Calculated properties

Crystal & Space group & Case & Functional & Result \\
\hline
In$_2$GaSe$_2$S$_2$ & P3m1 & at 8 GPa & DFT-LDA & DOS within ~0.2 eV of E$_F$ 0.455 states/eV per atom \\
MnVAs$_2$ & P-3m1 & - & DFT-LDA & DOS within ~0.2 eV of E$_F$ 0.840 states/eV per atom; average v$_F$ 2.515 10⁵ m/s; spin polarization near the Fermi level -20.07 %; maximum spin magnetic moment on a single atom 2.187 μ_B \\
TiPt$_3$Al$_6$ & Amm2 & at 5 GPa & GGA-PBEsol & DOS within ~0.2 eV of E$_F$ 0.520 states/eV per atom; spin polarization near the Fermi level 5.73 %; maximum spin magnetic moment on a single atom 0.438 μ_B \\
RhRu2Ag & P3m1 & - & GGA-PBEsol & DOS within ~0.2 eV of E$_F$ 1.080 states/eV per atom; average v$_F$ 3.615 10⁵ m/s \\
Zr$_2$SSe$_2$Te & P3m1 & - & PBE+D3(BJ) & DOS within ~0.2 eV of E$_F$ 0.437 states/eV per atom \\
CoCuSn$_2$ & P-3m1 & -1.5% biaxial strain in the (11-20) plane & GGA-PBEsol & DOS within ~0.2 eV of E$_F$ 0.622 states/eV per atom; average v$_F$ 5.544 10⁵ m/s; strain energy 4.347 meV atom⁻¹; average in-plane stress (σ$_{xx}$ + σ$_{yy}$)/2 (tensile > 0) -2.551 GPa \\
V$_2$SiO$_2$ & - & two-dimensional crystal & BLYP & DOS within ~0.2 eV of E$_F$ 0.670 states/eV per atom; spin polarization near the Fermi level 45.26 %; maximum spin magnetic moment on a single atom 1.527 μ_B \\
CaF2-type CoSi$_2$ & - & +2% biaxial strain in the (001) plane, other dimensions held & GGA-PBEsol & DOS within ~0.2 eV of E$_F$ 0.360 states/eV per atom; average v$_F$ 7.220 10⁵ m/s; strain energy 12.60 meV atom⁻¹; average in-plane stress (σ$_{xx}$ + σ$_{yy}$)/2 (tensile > 0) 7.627 GPa \\